DFT results

Q: What does rev-vdW-DF2 give for atomic Cl adsorbed on Ru/Si-terminated CsCl-type RuSi(110) precovered with 6.2 CO per nm² (in-plane cell area 0.97 nm²) (remark: the surface itself rearranges)?
A: The closest Cl(ads)–Si(surf) contact is 2.13 Å.

Task: estimate the rev-vdW-DF2 result for Cl(ads) on Mo3Si(110) (Si termination, N precoverage 14.8 nm⁻²) (in-plane cell area 1.35 nm²) (remark: the surface itself rearranges; the layer rearranges into a lower form than its reference; the layer has a lower arrangement that the search missed; may include a further rebuilding of the surface).
Answer: closest Cl(ads)–Si(surf) contact 2.10 Å